Compound & System & Functional & Remark & Activation energy from the adsorbed state [eV] & Energy of the transition state with respect to the infinitely separated reactants [eV] & Back-reaction barrier from the surface-bound products [eV] \\
\hline
α-cristobalite SiO$_2$(101) slab with 4.9 single Si–OH groups per square nanometer of surface & reaction O-H* + AlH3(NEtMe2) → O-AlH2(NEtMe2)* + H2 (first ligand exchange), calculated in a cell of 1.63 square nanometers & HSE06-D3(BJ)//r2SCAN+rVV10 with a ωB97M-V cluster correction & r2SCAN+rVV10 missed its lab check on barriers & 0.54 & -0.38 & 1.93 \\